Simulation summary

HSE06 hybrid DFT run on MgZrN2 [R-3m], -3% (0001) biaxial strain finished: theoretical lowest direct band-gap energy E_dir = 2.806 eV
r2SCAN meta-GGA run on TaPt2Ag [P4/mmm], in the HfPt2Ag lattice finished: DOS near E_F (about ±0.2 eV) = 0.629 states/eV per atom, Fermi velocity averaged over the Fermi surface = 4.217 10⁵ m/s, direction-averaged Drude plasma frequency = 4.571 eV, in-plane Drude plasma frequency = 4.622 eV, free-carrier plasma energy in the c direction = 4.466 eV, direction-averaged resistivity scaling figure of merit (ρ_0λ) = 11.78 10⁻¹⁶ Ω m²
r2SCAN meta-GGA run on VIr5 [Cmmm] finished: cell length a = 3.823 Å, b = 11.43 Å, lattice constant c = 3.832 Å, mass density = 20.07 g cm⁻³, average distance from each atom to its closest neighbor = 2.663 Å, average distance from V to its 12 nearest neighbors = 2.681 Å
r2SCAN meta-GGA run on CuAg2Sn [C2/m] finished: average volume per atom = 17.3 Å^3/atom
DFT (PBEsol) run on Y5LiS8 [I-4] finished: incompressibility = 80 GPa
GW (G0W0 from r2SCAN) run on BaSrTiTe4 [P2_1/m] finished: theoretical energy band gap = 2.35 eV
DFT (PBEsol) run on In3AlBi4 [Pm], in the In3AlSb4 lattice (remark: without LO-TO splitting) finished: highest-frequency Γ mode without LO–TO splitting = 310 cm^-1
DFT (PBEsol) run on geversite (platinum diantimonide), -0.75% (001) biaxial strain finished: DOS near E_F (about ±0.4 eV) = 0.170 states/eV per atom, strain energy per atom = 2.117 meV/atom, average in-plane stress (tensile positive) = -2.067 GPa